Calculated properties

With r2SCAN, we obtain for Li₂AuSn(210) surface (space group F4̄3m) a work function φ of 3.82 eV.
Calculations on V₆IrAl(110) surface (space group Pm3̄) with r2SCAN yield a work function φ of 3.91 eV.
Calculations on Pt₆Si₅(115) surface (space group P2₁/m) with r2SCAN yield a work function φ of 5.02 eV.
Calculations on ScAuAl₂(130) surface (space group Cmcm) with r2SCAN+rVV10 yield a work function φ of 4.19 eV.
Calculations on Zr₂TiN(101̄0) surface (space group P6₃/mmc) with r2SCAN yield a work function φ of 3.86 eV.
With r2SCAN, we obtain for La₃Tl(110) surface (space group Pm3̄m) a work function φ of 2.80 eV.
Calculations on ThWGe₂(011) surface (space group Pnma) with r2SCAN+rVV10 yield a work function φ of 3.31 eV.
With r2SCAN, we obtain for η2-CuAl(312̄) surface a work function φ of 4.36 eV.
With r2SCAN, we obtain for ZrNb₅C₄(112̄) surface (space group C2/m) a work function φ of 3.80 eV.
With r2SCAN, we obtain for SrPdAl₆(102) surface (space group P4/mmm) a work function φ of 4.17 eV.
With r2SCAN+rVV10, we obtain for ScNiZn(001) surface (space group Cmcm) (no spin) a work function φ of 3.99 eV.
With r2SCAN, we obtain for NiAuBi₂(011̄1) surface (space group P3̄m1) (no spin) a work function φ of 4.40 eV.
Calculations on Mn₄Sb₃Te(112̄3) surface (space group P6̄m2) with r2SCAN yield a work function φ of 4.52 eV.
With PBEsol, we obtain for orthorhombic Cr₇C₃(110) surface (no spin) a work function φ of 4.45 eV.
Calculations on B19 MoPt(011) surface with r2SCAN yield a work function φ of 4.80 eV.
With r2SCAN, we obtain for Nb₂B₃(010) surface (space group Cmcm) a work function φ of 4.02 eV.
Calculations on the (0001) surface of NiV2Se4 (space group P-3m1) with r2SCAN+rVV10 yield a work function φ of 5.71 eV.
Calculations on Sc₂HfSe₄(201) surface (space group Cmmm) with r2SCAN yield a work function φ of 3.65 eV.
With r2SCAN, we obtain for V₅GaC₂(015) surface (space group Immm) a work function φ of 3.81 eV.
With r2SCAN, we obtain for the (103) surface of ThNi2Si2 (space group P4/nmm) (no spin) a work function φ of 3.98 eV.
With r2SCAN, we obtain for Fe₂ReAl(102) surface (space group P4/mmm) a work function φ of 4.81 eV.
With PBEsol, we obtain for LaPd₂Ga(201) surface (space group Pnma) a work function φ of 3.60 eV.
With r2SCAN, we obtain for Ba₂Al₇Si(112) surface (space group P4̄m2) a work function φ of 3.59 eV.
Calculations on AgBiTe(100) surface (space group C2/m) with r2SCAN+rVV10 yield a work function φ of 4.44 eV.
With r2SCAN+rVV10, we obtain for Sc₂Ge(101) surface (space group Pnma) a work function φ of 3.58 eV.
In the lab, Ge (diamond, Fd-3m) shows a work function of 5 eV. With r2SCAN+rVV10, we obtain for Ge-II(100) surface a work function φ of 4.34 eV.
With r2SCAN, we obtain for the (30-31) surface of LaNi3Cu2 (space group P6/mmm) (no spin) a work function φ of 3.77 eV.
With r2SCAN, we obtain for CaRh₃(001) surface (space group C2/m) a work function φ of 2.81 eV.
With r2SCAN, we obtain for Sc₅Sb₄Se(103) surface (space group Immm) a work function φ of 4.04 eV.
With r2SCAN, we obtain for ErNiGeSi₂(111) surface (space group Cmmm) (no spin) a work function φ of 4.03 eV.
Calculations on ZrPt₈(411) surface (space group I4/mmm) with r2SCAN yield a work function φ of 5.16 eV.
Calculations on AgIn₂(111) surface (space group Fm3̄m) with r2SCAN yield a work function φ of 4.09 eV.